Simulation summary

Task: estimate the DFT-PBEsol result for MgCNi3 (Pm-3m, cubic).
Answer: DOS within ~0.2 eV of EF 0.860 states/eV per atom

Q: What does TPSS give for NbW (Cmmm)?
A: The DOS within ~0.2 eV of EF is 0.668 states/eV per atom.

Task: estimate the rVV10 result for GeSb2S4 (R3m, rhombohedral) (with the lattice vectors of GeSb2Se4) (remark: doubtful).
Answer: DOS within ~0.2 eV of EF 0.109 states/eV per atom

Task: estimate the LAK result for CrVF6Cl2 (Fm-3m, cubic).
Answer: DOS within ~0.2 eV of EF 1.249 states/eV per atom, electron spin polarization in an energy window around EF 99.99 % and largest on-site spin moment 2.429 μ_B

Task: estimate the PW91 result for SiPb (Pm-3m, cubic).
Answer: DOS within ~0.2 eV of EF 0.617 states/eV per atom

Task: estimate the PBE+SOC result for ordered PdGe0.5Si0.5 (Pmc2_1, orthorhombic) (shear strain of +1.8% between the [001] and [100] directions).
Answer: DOS within ~0.2 eV of EF 0.281 states/eV per atom

Task: estimate the PBE+D3(BJ) result for Hf3Te4 (R-3m, rhombohedral) (+1.5% biaxial strain parallel to (0001), zero out-of-plane strain).
Answer: DOS within ~0.2 eV of EF 0.776 states/eV per atom and average in-plane normal stress (+ tensile, − compressive) 1.514 GPa

Task: estimate the DFT-PBE result for GeSi3C3Sn (P3m1, trigonal) (-1.6% uniaxial strain parallel to [11-20]).
Answer: DOS within ~0.2 eV of EF 0.138 states/eV per atom, strain energy per atom 2.067 meV per atom and σ (uniaxial, tension positive) -2.764 GPa

Q: What does DFT-PBE give for FeB-type MnB (Pnma) (spins alternating (010) planes)?
A: The DOS within ~0.2 eV of EF is 0.909 states/eV per atom and the largest on-site spin moment is 1.281 μ_B.

Task: estimate the PBE+D3(BJ) result for Ca3Hg2 (P4/mbm, tetragonal) ((110) in-plane biaxial strain of -0.75%) (remark: doubtful).
Answer: DOS within ~0.2 eV of EF 0.798 states/eV per atom

Task: estimate the PW91 result for NbVSiGe (Pmm2) (at 10 GPa).
Answer: DOS within ~0.2 eV of EF 0.461 states/eV per atom

Q: What does optB88-vdW give for MgY4ScFe2 (R-3m)?
A: The DOS within ~0.2 eV of EF is 1.641 states/eV per atom, the electron spin polarization in an energy window around EF is -44.51 % and the largest on-site spin moment is 2.228 μ_B.